crystal, symmetry, method, maximum thickness-shear electromechanical coupling coefficient k² [%], "largest thin-film piezoelectric coefficient e_31,f [C/m2]", maximum energy harvesting figure of merit [GPa]
CuBSeS, I2₁2₁2₁, r²SCAN, 0.2, 0.19, 0.4